First-principles data

When an O atom (bonded to 2 Ga and 2 Zn at 1.91 to 2.19 Å) in a-InGaZnO₄ cooled at a rate of 3 × 10¹² K/s (defect-free, quenched sample 3) is calculated with r²SCAN with semicore states (remark: such values missed their lab check; a learned potential made the glass), the ¹⁷O quadrupole coupling constant (C_Q) is -3.27 MHz.
When an O atom (bonded to 3 In; 2.62 Å from the defect) at interstitial H (charge -1; as H on metal; nearest metals In at 1.8 Å, In at 1.9 Å, Ga at 2.7 Å, Ga at 3.2 Å and In at 3.4 Å) in amorphous In-Ga-Zn oxide (In:Ga:Zn = 2:2:1) is calculated with LAK on r²SCAN geometries (remark: such values missed their lab check; a learned potential made the glass; usually not the lowest form at this charge), the ¹⁷O quadrupole coupling constant (C_Q) is 4.75 MHz.
We ran LAK on r²SCAN geometries on an O atom (bonded to 1 In and 2 Ga; 3.43 Å from the defect) at interstitial H (charge -1; as a hydroxyl; nearest metals Ga at 2.4 Å, Ga at 2.4 Å, In at 2.5 Å, In at 2.6 Å and Ga at 3.0 Å) in indium gallium oxide (amorphous, 1 In per 5 Ga) (remark: such values missed their lab check; a learned potential made the glass; metals trap two of the electrons, and in HSE06 such forms are almost never as stable as charge +1) and found that its ¹⁷O quadrupole coupling constant (C_Q) is 4.07 MHz.
We ran LAK on r²SCAN geometries on an O atom (bonded to 3 In and 1 Zn at 2.02 to 2.45 Å) in amorphous In-Zn oxide (In:Zn = 1:3) (defect-free, quenched sample 1) (remark: such values missed their lab check; a learned potential made the glass) and found that its ¹⁷O quadrupole coupling constant (C_Q) is 3.88 MHz.
When an O atom (bonded to 3 Ga at 1.79 to 2.22 Å) in amorphous Ga-Zn oxide (Ga:Zn = 5:1) (defect-free, quenched sample 1) is calculated with r²SCAN with semicore states (remark: such values missed their lab check; a learned potential made the glass), the ¹⁷O quadrupole coupling constant (C_Q) is -5.44 MHz.
We ran LAK on r²SCAN geometries on an O atom (bonded to 2 In, 1 Ga and 1 Zn at 1.89 to 2.26 Å) in amorphous In-Ga-Zn oxide (In:Ga:Zn = 10:1:1) (defect-free, quenched sample 2) (remark: such values missed their lab check; a learned potential made the glass) and found that its ¹⁷O quadrupole coupling constant (C_Q) is 2.16 MHz.
We ran r²SCAN with semicore states on an O atom (bonded to 1 Ga and 2 Zn at 1.79 to 1.95 Å) in gallium zinc oxide (amorphous, 1 Ga per 1 Zn) (defect-free, quenched sample 2) (remark: such values missed their lab check; a learned potential made the glass; the sign means little, as η is near 1) and found that its ¹⁷O quadrupole coupling constant (C_Q) is -4.74 MHz.
We ran r2SCAN on an O atom (bonded to 1 In, 1 Ga and 1 Zn; 3.30 Å from the defect) at interstitial H (charge +1; as a hydroxyl; nearest metals Zn at 2.3 Å, In at 2.5 Å, Zn at 2.6 Å, In at 2.7 Å and Zn at 3.2 Å) in amorphous In-Ga-Zn-O (In:Ga:Zn = 1:1:2) (remark: such values missed their lab check; a learned potential made the glass) and found that its ¹⁷O quadrupole coupling constant (C_Q) is 4.46 MHz and its asymmetry parameter of the nuclear quadrupole interaction is 0.63.
We ran HSE06 on r²SCAN geometries on an O atom (bonded to 3 In and 1 Zn; 2.75 Å from the defect) at an O vacancy holding two H (charge +2; as one H on metal and a hydroxyl; the missing O was bonded to 2 In and 1 Zn; nearest metals In at 2.0 Å, In at 2.1 Å, Zn at 2.3 Å, In at 3.2 Å and Zn at 3.3 Å) in amorphous In-Ga-Zn-O (In:Ga:Zn = 5:1:3) (remark: such values missed their lab check; a learned potential made the glass) and found that its ¹⁷O quadrupole coupling constant (C_Q) is -1.84 MHz.
When an O atom (bonded to 3 Ga; 3.01 Å from the defect) at an O vacancy (charge +2; the missing O was bonded to 3 Ga; nearest metals Ga at 2.4 Å, Ga at 2.4 Å, Ga at 3.0 Å, Ga at 3.2 Å and Ga at 3.5 Å) in amorphous Ga2O3 is calculated with r2SCAN (remark: such values missed their lab check; a learned potential made the glass; includes a lasting rearrangement of the glass), the ¹⁷O quadrupole coupling constant (C_Q) is 4.97 MHz and the asymmetry parameter of the nuclear quadrupole interaction is 0.28.
We ran r2SCAN on an O atom (neighbours Zn at 1.91 Å (which has 4 O), Zn at 1.94 Å (4 O), In at 2.01 Å (5 O); 3.25 Å from the defect) at an O vacancy (charge +2; the missing O was bonded to 1 In, 1 Ga and 1 Zn; nearest metals Zn at 2.2 Å, In at 2.2 Å, Ga at 2.3 Å, Zn at 3.3 Å and In at 3.4 Å) in amorphous In-Ga-Zn-O (In:Ga:Zn = 4:2:3) (remark: such values missed their lab check; a learned potential made the glass) and found that its ¹⁷O quadrupole coupling constant (C_Q) is -4.02 MHz and its asymmetry parameter of the nuclear quadrupole interaction is 0.81.
We ran LAK on r²SCAN geometries on an O atom (bonded to 2 Ga and 1 Zn; 3.35 Å from the defect) at an O vacancy holding two H (charge +2; as one H on metal and a hydroxyl; the missing O was bonded to 1 Ga and 3 Zn; nearest metals Ga at 1.7 Å, Zn at 2.1 Å, Zn at 2.2 Å, Zn at 2.7 Å and Ga at 3.0 Å) in amorphous In-Ga-Zn oxide (In:Ga:Zn = 1:3:2) (remark: such values missed their lab check; a learned potential made the glass; includes a lasting rearrangement of the glass) and found that its ¹⁷O quadrupole coupling constant (C_Q) is 4.92 MHz.